First-principles data

formula & symmetry & system & theory & result \\
\hline
Cu$_2$CdSn$_{0.083}$Ge$_{0.917}$Se$_4$ & I-42m & random solid solution & HSE06 & calculated E$_g$ (with SOC) 0.81 eV; calculated band-gap bowing 0.07 eV \\
Pt1 Te5 V1 & Cmcm & - & r2SCAN+rVV10 & calculated E$_g$ (with SOC) 0.00 eV \\
IrSbS0.25Te0.75 & P213 & random alloy & HSE06 & calculated E$_g$ (with SOC) 1.43 eV; calculated E$_g$ (direct) 1.82 eV; calculated band-gap bowing 0.38 eV; band gap bowing with SOC 0.30 eV \\
CdS$_{1-x}$Te$_x$ (x = 0.9) & P6$_3$mc & random solid solution & HSE06 & calculated E$_g$ (with SOC) 1.32 eV; calculated band-gap bowing 1.31 eV; band gap bowing with SOC 1.40 eV \\